1. Cr2S3 (space group No. 11): r2SCAN meta-GGA separation of the two highest valence bands in the VBM spin channel 0.02 eV
2. K2VBr4F2 (space group No. 139): r2SCAN+U+rVV10 separation of the two highest valence bands in the VBM spin channel 0.26 eV
3. RbGdZnTe3 (space group No. 63): r2SCAN+rVV10 separation of the two highest valence bands in the VBM spin channel 0.06 eV
4. K4IrO4 (space group No. 12): r2SCAN meta-GGA separation of the two highest valence bands in the VBM spin channel 0.52 eV
5. LiPbCrO4 (space group No. 74): r2SCAN+U separation of the two highest valence bands in the VBM spin channel 0.00 eV
6. CuMn2InSe4 (space group I-42m): r2SCAN+rVV10 separation of the two highest valence bands in the VBM spin channel 0.00 eV
7. KLi6RuO6 (space group No. 166): r2SCAN meta-GGA separation of the two highest valence bands in the VBM spin channel 0.00 eV
8. LuRu3O9 (space group No. 11): r2SCAN meta-GGA separation of the two highest valence bands in the VBM spin channel 0.00 eV
9. Cs2ZnNp2S6 (space group No. 12): r2SCAN+rVV10 separation of the two highest valence bands in the VBM spin channel 0.08 eV
10. HfWO4 (space group Cmmm): r2SCAN+U separation of the two highest valence bands in the VBM spin channel 1.07 eV
11. CaBiFeO5 (space group No. 14): r2SCAN+U separation of the two highest valence bands in the VBM spin channel 0.24 eV
12. Li3Pu2Cl8 (space group No. 2): r2SCAN meta-GGA separation of the two highest valence bands in the VBM spin channel 0.26 eV
13. hexagonal Gd2O3: r2SCAN meta-GGA separation of the two highest valence bands in the VBM spin channel 0.13 eV
14. FeSbO4 (space group No. 65): r2SCAN+U separation of the two highest valence bands in the VBM spin channel 0.00 eV
15. Cr2Ti5O13 (space group No. 2): r2SCAN+U separation of the two highest valence bands in the VBM spin channel 0.24 eV
16. Mn2(OH)2BrCl (space group No. 156): r2SCAN+U+rVV10 separation of the two highest valence bands in the VBM spin channel 0.00 eV